amorphous SiO2 with a surface OH density of 4.1 nm⁻², etch step (*O)Si(OH)3 + H2O(g) → *OH + Si(OH)4(g) (H2O breaking the last Si-O back bond, with a neighbouring group of the surface as the proton's relay; once the site has reacted with 2 H2O), scission of the 1.63 Å bond at the Si with starting Si-O bonds of 1.62, 1.63, 1.63 and 1.63 Å, in-plane cell area 1.45 nm² / HSE06-D3(BJ)//r2SCAN+rVV10 (remark: not checked against measurements; one patch of a glass that a learned potential made; one site of one small amorphous model; the surface is metastable, as it has a lower form) / energy of adsorption before reaction (negative = favourable) -0.71 eV / E_rxn (non-interacting products minus non-interacting reactants) 0.80 eV / reaction energy ΔEr (free reactants to adsorbed products, desorption excluded) -0.14 eV / E_des of the gaseous product 0.94 eV
(2×1)-reconstructed Si0.5Ge0.5(100) surface with each dimer atom terminated by one hydrogen atom, etch step (*Ge)SiH3 → *GeH + SiH2(g) (SiH2 leaving; once the site has reacted with 2 H2), initial-state bond distances at the Si site: 1.48, 1.48 and 1.49 Å to H, 2.39 Å to Ge, with two of these bonds (1.48, 2.39 Å) breaking, surface cell of 1.22 nm² / HSE06-D3(BJ)//r2SCAN+rVV10 with a CCSD(T) cluster correction (remark: r2SCAN+rVV10 missed its lab check on desorption; may include the relief of strain in an etched pit; one random arrangement of the alloy) / reaction energy (products separated) 2.80 eV
Ir(111), with a quarter layer of O in fcc hollows (2×2), C atom (bonded to H and 2 C, and to O of the surface) of intact adsorbed aniline, coverage 0.98 per nm² / PBEsol ΔSCF on r2SCAN+rVV10 geometries (remark: its lab check passed, but had no case like this; a bond of the surface opens) / C 1s BE (vs. EF, one-point calibration to experiment) 285.71 eV
surface reaction CH3CH* → CH3C* + H* on the Si-terminated PtSi(011) surface (axes b < a < c) / harmonic transition-state theory on optB88-vdW//rev-vdW-DF2 (remark: the same calculation in rev-vdW-DF2 missed its lab check on barriers) / log10 of the forward rate constant in s⁻¹ at 200 °C -2.5 / log10 of the forward rate constant in s⁻¹ at 300 °C 0.3 / log10 of the forward rate constant in s⁻¹ at 400 °C 2.2
c-Si, substitutional Rh, total magnetic moment 1 μB for q = 0 and 0 μB for q = -1 / HSE06 hybrid DFT (remark: such values missed their lab check) / free-to-bound emission linewidth at 0 K (hole capture in charge state -1) 0.13 eV
oxygen-doped wurtzite Ga0.75Sc0.25N (12.5% of the anion sites) with 4.17% compensating cation vacancies, no applied stress, one SQS realization with cell contents Ga34Sc12N42O6, uniformly poled (one domain) / DFT-LDA (remark: not checked against measurements) / piezoelectric tensor element e33 1.56 C/m² / piezoelectric tensor element e31 -0.43 C/m² / piezoelectric tensor element e15 -0.26 C/m² / effective piezoelectric stress coefficient e31,f of a clamped film -1.14 C/m²
cleavage of the Ga–Sb bond by HBr in water for the Ga(OH)2(H2O)-SbH2 cluster model of GaSb, 3 additional explicit water molecules, 1 M preassociated etchant, direct pathway without adduct formation / PBE0-D3(BJ)/SMD//B3LYP-D4 (remark: this method missed its lab check; includes the metal's uptake of water; the metal may hold too few waters) / free energy of the pre-reaction complex with respect to the isolated reactants at 25 °C -34.3 kJ mol⁻¹ / ΔG‡ of the first step (H transfer) measured from the separated reactants at 25 °C 44.4 kJ mol⁻¹ / Gibbs free energy of the intermediate (bond intact, no new ligand other than water on the metal) relative to the separated reactants at 25 °C 28.0 kJ mol⁻¹ / Gibbs energy of the second transition state relative to the separated reactants (Ga-Br forms and Ga-Sb breaks, 25 °C) 42.1 kJ/mol / ΔG of the product complex vs. separated reactants (25 °C) -14.9 kJ mol⁻¹
bare Cu(100), ordered monolayer of the thiol C12H26S (R-SH → RS* + ½ H2, R = dodecyl), 5.26 molecules per nm², 2 per cell / rev-vdW-DF2 (remark: this kind of calculation missed its lab check; without the metal adatoms that real thiolates bind; such changes were mostly too negative) / work function shift relative to the uncoated surface -1.83 eV
fluorinated monoclinic HfO2(-111), with 18.3 F per nm², ligand transfer F* + Ga(CH3)3 → CH3* + GaF(CH3)2, which hands CH3 to a top Hf atom (originally bonded to 5 F and 3 O), 1.31 nm² cell / r2SCAN+rVV10 (remark: the starting site has a lower form; the surface is metastable, as it has a lower form) / transition-state Bader charge of the reacting Hf atom 2.75 e / transition-state Bader charge of the reacting F atom -0.74 e / transition-state Bader charge of the reacting Ga atom 1.46 e / transition-state Bader charge of the reacting C atom -0.50 e
amorphous In-Zn oxide (In:Zn = 1:1), Zn atom (bonded to 4 O; 3.62 Å from the defect) at interstitial H (charge -1; as H on metal; nearest metals In at 1.8 Å, In at 2.0 Å, In at 2.9 Å, In at 2.9 Å and In at 3.0 Å) / HSE06 on r2SCAN geometries (remark: such values missed their lab check; a learned potential made the glass; usually not the lowest form at this charge) / C_Q(⁶⁷Zn) 22.1 MHz
coherent epitaxial Ag film on Nb(110) / GGA-PBEsol (remark: the same calculation in r2SCAN+rVV10 missed its lab check on wetting) / differential formation energy per atom of monolayer 1, unstrained bulk metal reference (wetting if negative) -0.38 eV / energy change per atom on transferring metal from its unstrained bulk to monolayer 2 -0.06 eV / energy change per atom on transferring metal from its unstrained bulk to monolayer 3 0.06 eV / Δγ for the first monolayer, bulk-metal reference -0.80 J/m^2 / energy released per atom on forming the first monolayer from free gas-phase atoms (positive if exothermic) 3.46 eV / energy of the substrate-capped first monolayer relative to the uncapped overlayer, per film atom 1.12 eV
interfacial Bi in the Cu(111)/Al2O3(0001) coincidence interface (alpha polymorph of Al2O3, O-terminated), 1 solute per 0.72 nm², 13:4 surface unit cell match, twist angle 13.9°, Al2O3 strain -4.2% and -4.2% / r2SCAN meta-GGA (remark: this method missed its lab check; an idealized interface, with no sites tried inside the Al2O3; the host has moments that may be an artifact; the fracture surfaces are metastable; the conductor would break within itself first; the bare oxygen-rich face may have a lower form) / free-surface minus interface segregation energy per solute atom (Rice-Wang, negative = embrittling), with the solute on the Cu fracture surface -1.97 eV / change in ideal work of separation per area, solute remaining on the Cu surface -0.44 J/m^2